- Mo₃Ni (Pm-3n): TM D(E) averaged from about 0.2 eV below to about 0.2 eV above E_F 1.065 states/eV per atom
- RhPdZnAl (P4mm), at p = 6 GPa: N12 D(E) averaged from about 0.2 eV below to about 0.2 eV above E_F 0.331 states/eV per atom, mean carrier speed at the Fermi energy 5.733 10⁵ m/s
- Ta₂CrCo (Fm-3m), in the Ta₂CrRu lattice: r2SCAN+SOC D(E) averaged from about 0.2 eV below to about 0.2 eV above E_F 0.547 states/eV per atom, maximum atom-resolved spin moment 1.480 μB, largest absolute orbital contribution to an atom's magnetic moment 0.088 μB
- MgRuCuSn (F-43m): BEEF-vdW D(E) averaged from about 0.2 eV below to about 0.2 eV above E_F 0.544 states/eV per atom, mean carrier speed at the Fermi energy 5.676 10⁵ m/s, VRH shear modulus G 31.27 GPa, VRH-averaged elastic modulus E 85.91 GPa, elastic constant C11 123.5 GPa, elastic constant C12 108.2 GPa
- SrAu2Al3 (P6/mmm): PBEsol D(E) averaged from about 0.2 eV below to about 0.2 eV above E_F 0.331 states/eV per atom, VRH shear modulus G 46.67 GPa, VRH-averaged elastic modulus E 119.2 GPa, elastic constant C11 133.4 GPa, elastic constant C12 48.82 GPa, elastic constant C13 66.04 GPa
- BaSrIr₂Ge₆ (Amm2): LDA D(E) averaged from about 0.2 eV below to about 0.2 eV above E_F 0.364 states/eV per atom
- BaIrGe (P4/nmm), +3% biaxial strain parallel to (001): WC D(E) averaged from about 0.2 eV below to about 0.2 eV above E_F 0.627 states/eV per atom
- HfZrVN3 (P3m1): HSE06 (remark: not the ground state; doubtful) D(E) averaged from about 0.2 eV below to about 0.2 eV above E_F 0.401 states/eV per atom
- ScIr₂NiB (P4/mmm): HSE06 D(E) averaged from about 0.2 eV below to about 0.2 eV above E_F 0.102 states/eV per atom
- HfTiSi (Ima2): r2SCAN D(E) averaged from about 0.2 eV below to about 0.2 eV above E_F 0.409 states/eV per atom
- MoPt3 (I4/mmm): r2SCAN D(E) averaged from about 0.2 eV below to about 0.2 eV above E_F 0.722 states/eV per atom, mean carrier speed at the Fermi energy 4.535 10⁵ m/s, direction-averaged ω_p 5.382 eV, ab-plane unscreened plasma frequency 5.966 eV, c-axis Drude plasma frequency 3.967 eV, ⟨ρλ⟩ (orientational average) 8.982 10⁻¹⁶ Ω m²
- Ta₃ZrN₄ (P-6m2): LDA (VWN) D(E) averaged from about 0.2 eV below to about 0.2 eV above E_F 0.286 states/eV per atom
- Zr₃AgAl₃Si₂ (P-62m): HSE12s+SOC D(E) averaged from about 0.2 eV below to about 0.2 eV above E_F 0.463 states/eV per atom
- TaCuGe (P4/nmm): r2SCAN D(E) averaged from about 0.2 eV below to about 0.2 eV above E_F 0.189 states/eV per atom, direction-averaged ω_p 2.707 eV, ab-plane unscreened plasma frequency 2.662 eV, c-axis Drude plasma frequency 2.794 eV, ⟨ρλ⟩ (orientational average) 33.48 10⁻¹⁶ Ω m², ρ_0λ within the basal plane 33.38 10⁻¹⁶ Ω m²
- β-WB (Cmcm), +1% uniaxial strain along [001], other dimensions held: TM D(E) averaged from about 0.2 eV below to about 0.2 eV above E_F 0.394 states/eV per atom, mean carrier speed at the Fermi energy 6.633 10⁵ m/s, E_strain 1.728 meV/atom, longitudinal stress in uniaxial tension (+) or compression (−) 5.580 GPa
- Zn₂AuCu (P4/mmm): r2SCAN+D3(BJ) D(E) averaged from about 0.2 eV below to about 0.2 eV above E_F 0.230 states/eV per atom, mean carrier speed at the Fermi energy 12.82 10⁵ m/s
- HfTaB₂ (Amm2): optB88-vdW D(E) averaged from about 0.2 eV below to about 0.2 eV above E_F 0.318 states/eV per atom, mean carrier speed at the Fermi energy 5.605 10⁵ m/s
- LiBaZnF₆ (P312): PBEsol (remark: doubtful: a missing or small moment may come from starting with too little spin, or none) D(E) averaged from about 0.2 eV below to about 0.2 eV above E_F 1.009 states/eV per atom
- LaAuGa6 (P4/mmm): PBEsol D(E) averaged from about 0.2 eV below to about 0.2 eV above E_F 0.275 states/eV per atom, VRH shear modulus G 38.30 GPa, VRH-averaged elastic modulus E 99.73 GPa, elastic constant C11 119.5 GPa, elastic constant C12 63.08 GPa, elastic constant C13 63.32 GPa
- WNb₅ (C2/m): HSE12s D(E) averaged from about 0.2 eV below to about 0.2 eV above E_F 0.999 states/eV per atom
- TiNbN (P4/nmm): optB86b-vdW D(E) averaged from about 0.2 eV below to about 0.2 eV above E_F 0.529 states/eV per atom
- W₂Ti (Cmmm), in the W₂Mo lattice: r2SCAN D(E) averaged from about 0.2 eV below to about 0.2 eV above E_F 1.059 states/eV per atom, direction-averaged ω_p 6.505 eV, ⟨ρλ⟩ (orientational average) 6.317 10⁻¹⁶ Ω m²
- ZrMoSi (Fmmm): vdW-DF3-opt2 D(E) averaged from about 0.2 eV below to about 0.2 eV above E_F 0.760 states/eV per atom
- delta-AuSn, +1% [11-20] uniaxial strain: SOGGA D(E) averaged from about 0.2 eV below to about 0.2 eV above E_F 0.321 states/eV per atom, mean carrier speed at the Fermi energy 11.26 10⁵ m/s
- Co₂Pt₂Al (C2/m): LDA (VWN) D(E) averaged from about 0.2 eV below to about 0.2 eV above E_F 0.977 states/eV per atom, spin polarisation near the Fermi level -49.18 %, maximum atom-resolved spin moment 1.438 μB
- dihafnium sulfide (P6₃/mmc), +1.2% biaxial strain parallel to (10-10): LDA (remark: doubtful) D(E) averaged from about 0.2 eV below to about 0.2 eV above E_F 0.490 states/eV per atom
- MoSnSSe₃ (P3m1), at p = 1.5 GPa: rVV10 D(E) averaged from about 0.2 eV below to about 0.2 eV above E_F 0.351 states/eV per atom
- YNi₂Cu₄ (I4/mmm), in the YNi₂Zn₄ lattice: HSE06 D(E) averaged from about 0.2 eV below to about 0.2 eV above E_F 0.356 states/eV per atom
- Pt₂CoAl₃ (P4/mmm), -1.5% [110] uniaxial strain: r2SCAN D(E) averaged from about 0.2 eV below to about 0.2 eV above E_F 0.401 states/eV per atom, E_strain 1.528 meV/atom, longitudinal stress in uniaxial tension (+) or compression (−) -2.723 GPa
- Y₃LiAl₃Ge₂ (P-62m): HSE03 D(E) averaged from about 0.2 eV below to about 0.2 eV above E_F 0.342 states/eV per atom
- P2O2Te (I4/mmm): LDA D(E) averaged from about 0.2 eV below to about 0.2 eV above E_F 0.234 states/eV per atom
- SrAg₅ (F-43m), in the LaAg₅ lattice: PBEsol+D3 D(E) averaged from about 0.2 eV below to about 0.2 eV above E_F 0.512 states/eV per atom